First-principles data

When CaMg₂N₂(0001) (P3̄m1) deposited on Y₂Si₂O₇(010) (C2/m) is calculated with r2SCAN+rVV10 with HSE06 band edges, the ΔEv (CaMg₂N₂ relative to Y₂Si₂O₇) is 2.90 eV and the ΔEc (CaMg₂N₂ relative to Y₂Si₂O₇) is -0.410 eV.

When Cs₂PtC₂(101̄0) (P3̄m1) deposited on Ge(110) (Fd3̄m) is calculated with r2SCAN+rVV10 with HSE06 band edges, the ΔEv (Cs₂PtC₂ relative to Ge) is 0.124 eV and the ΔEc (Cs₂PtC₂ relative to Ge) is 0.968 eV.